Calculated properties

Formula & Space group & Functional & Nearest neighbours (Se–O) [Å] & Nearest neighbours (Mn–O) [Å] \\
\hline
monoclinic MnSe$_{2}$O$_{5}$ & C2/c & r²SCAN+U & 1.66 & 2.16 \\